{"formula": "uncovered Ir(111) surface", "case": "reaction AlHMe2 → AlMe2* + H* (dissociative adsorption), surface supercell of 1.02 nm²", "xc": "RPBE//r2SCAN+rVV10", "remark": "not checked against measurements", "reaction energy (from the separated reactants to the product, at the best site found) [eV]": -2.07}
{"formula": "reaction cyclo[C(CH3)CH2CH2CHCH]* → MeCpH* + H* on Rh(111)", "case": "MeCpH: 1-methylcyclopentadiene", "xc": "r2SCAN+rVV10//rev-vdW-DF2", "remark": "not checked against measurements; the slab's lower magnetic state isn't used", "reaction energy (each species adsorbed separately) [eV]": -0.48}
{"formula": "clean (111) surface of copper", "case": "reaction SiH3(NSi2H6) → SiH2(NSi2H6)* + H*, supercell area of 0.88 nm²", "xc": "RPBE//r2SCAN+rVV10", "remark": "not checked against measurements", "reaction energy (from the separated reactants to the adsorbed products, with the surface annealed) [eV]": 0.62}
{"formula": "the reaction SiH3OH* → SiH3* + OH* on Mo(111)", "xc": "rev-vdW-DF2", "remark": "not checked against measurements", "reaction energy (each species adsorbed separately) [eV]": -1.42}
{"formula": "bilayer-stepped 4H-SiC(0001), otherwise H-saturated", "case": "reaction CH3* + H* → CH4(g) (recombinative desorption) at two neighbouring atoms of a step's edge (C-CH3 and C-H), surface supercell of 2.62 nm²", "xc": "HSE06-D3(BJ)//r2SCAN+rVV10", "remark": "not checked against measurements", "reaction energy (to the separated products) [eV]": 3.27}
{"formula": "hydrogen-passivated silicon (110) surface outside the reaction site", "case": "reaction BH3(g) → BH2* + H* (dissociative adsorption) at two bonded surface atoms (bare Si and bare Si), surface supercell of 1.25 nm²", "xc": "RPBE//r2SCAN+rVV10", "remark": "not checked against measurements", "reaction energy (from the separated reactants to the product) [eV]": -1.67}
{"formula": "the reaction CH3C(CH2)CH3* → CH3C(CH)CH3* + H* on Si-terminated TaSi2(10-12)", "xc": "rev-vdW-DF2", "remark": "not checked against measurements", "reaction energy (each species adsorbed separately) [eV]": -0.16}
{"formula": "clean (0001) surface of ruthenium", "case": "reaction Ru(dmbd)(CO)3 → C9H9O3Ru* + H* (by C-H scission; Ru(dmbd)(CO)3 = tricarbonyl(2,3-dimethylbutadiene)ruthenium) at a full inhibitor layer of trimethoxy(propyl)silane (bound by Si(nPr)(OMe)3 → SiC6H15O3* + ½ H2; 1.9 per nm²), supercell area of 1.57 nm²", "xc": "r2SCAN+rVV10", "remark": "not checked against measurements; the inhibitors move aside, over an unknown barrier", "reaction energy (from the separated reactants to the adsorbed products) [eV]": 0.13}
{"formula": "dissociation of adsorbed SiClI2 into adsorbed SiClI and I on the Co/Si-terminated CoSi(100) surface", "xc": "RPBE//rev-vdW-DF2", "remark": "not checked against measurements", "reaction energy (each species adsorbed separately) [eV]": 0.03}
{"formula": "methylated amorphous SiO2 (a model of SiOCH), with 2.8 Si-CH3 and 1.4 OH per nm²", "case": "reaction O-H* + Si2H6 → O-SiH3* + SiH4, 1.45 nm² cell", "xc": "rev-vdW-DF2//r2SCAN+rVV10", "remark": "not checked against measurements; one patch of a glass that a learned potential made; the slab may have a lower form", "reaction energy (from the separated reactants to the adsorbed products) [eV]": -1.16, "reaction energy (from the separated reactants to the separated products) [eV]": -1.06, "desorption energy of the gaseous product [eV]": 0.10}
{"formula": "amorphous TiO2 with 4.1 OH per nm²", "case": "reaction O-[C4H12NSi]* + Hf(NMe2)4 → O-Hf(NMe2)3* + [C4H12NSi]NMe2* (Hf(NMe2)4 = tetrakis(dimethylamido)hafnium) at a full inhibitor layer of bis(dimethylamino)dimethylsilane (bound by SiMe2(NMe2)2 + H* → SiC4H12N* + C2H7N; 2.0 per nm²), less one molecule per cell,, 1.46 nm² cell", "xc": "HSE06-D3(BJ)//r2SCAN+rVV10", "remark": "not checked against measurements; one patch of a glass that a learned potential made", "reaction energy (from the separated reactants to the adsorbed products) [eV]": -1.41}
{"formula": "SiBrI2(a) → SiBrI(a) + I(a) on the Si-terminated (110) face of Mo3Si", "xc": "RPBE//rev-vdW-DF2", "remark": "not checked against measurements", "reaction energy (each species adsorbed separately) [eV]": 0.00}
{"formula": "reaction Sc(Me-amd)2* + H* → Sc(Me-amd)* + HMe-amd* on Al/Sc-terminated Al3Sc(111)", "case": "HMe-amd: N,N'-dimethylacetamidine, Me-amd: N,N'-dimethylacetamidinate", "xc": "optB88-vdW//rev-vdW-DF2", "remark": "this method puts whole depositions too far uphill", "reaction energy (each species adsorbed separately) [eV]": 1.22}
{"formula": "the reaction CH2* → CH* + H* on Al/Ir-terminated IrAl(110)", "xc": "r2SCAN+rVV10//rev-vdW-DF2", "remark": "not checked against measurements", "reaction energy (each species adsorbed separately) [eV]": -0.21}
{"formula": "reaction H2* → 2 H* on Al-terminated θ-CuAl2(001)", "xc": "RPBE//rev-vdW-DF2", "remark": "not checked against measurements", "reaction energy (each species adsorbed separately) [eV]": -0.07}
{"formula": "fragmentation of Ru(CH3C(CH2)CH3)F4 into RuF4 and CH3C(CH2)CH3 (all adsorbed) on the aluminum-terminated (100) facet of RuAl", "xc": "r2SCAN+rVV10//rev-vdW-DF2", "remark": "this method puts whole depositions too far uphill", "reaction energy (each species adsorbed separately) [eV]": 0.77}